Crystal & System & Method & Remark & Thermochemical threshold energy at 0 K [eV] \\
\hline
gas-phase dissociative ionization e⁻ + MoO2(NMe2)2 → MoO(NMe2)2 + O⁺ + 2 e⁻ & - & r2SCAN-D4//ωB97X-D3(BJ) & not checked against measurements & 20.75 \\
gas-phase negative ion formation via e⁻ + TeF$_6$ → TeF$_5$⁻ + F & - & B2GP-PLYP-D3(BJ)//ωB97X-D3(BJ) & not checked against measurements & -1.07 \\
gas-phase dissociative electron attachment e⁻ + Co(CO)2(NO)(CNMe) → Co(CO)2(NO) + CNMe⁻ (as loosely held pieces) & CNMe: methyl isocyanide & B2GP-PLYP-D3(BJ)//ωB97X-D3(BJ) & not checked against measurements & 1.98 \\
gas-phase dissociative ionization e⁻ + α-terpinene → C7H9⁺ (SMILES CC1=CC=[C]CC1) + iPr + 2 e⁻ & parent molecule: 1-isopropyl-4-methyl-1,3-cyclohexadiene & CCSD(T)//ωB97X-D3(BJ) & a ground state's spin is unsure & 11.77 \\